Formula & Case & Method & Remark & O K-edge absorption onset shift relative to the same atom without the defect [eV] & ΔE$_{centroid}$ (O K-edge XAS, relative to the same atom without the defect) [eV] \\
\hline
low-density non-crystalline InGaZnO$_{4}$ (mass density 5.24 g/cm³) & O atom (neighbours Zn at 1.96 Å (which has 4 O), Zn at 1.98 Å (4 O), In at 2.19 Å (6 O), In at 2.22 Å (4 O); 2.51 Å from the defect) at an O vacancy (charge 0; the missing O was bonded to 2 In and 1 Zn; nearest metals In at 1.6 Å, In at 1.7 Å, Zn at 2.2 Å, Ga at 3.2 Å and Zn at 3.3 Å) & LAK with a full core hole on r2SCAN geometries & such values missed their lab check; a learned potential made the glass & -0.19 & -0.13 \\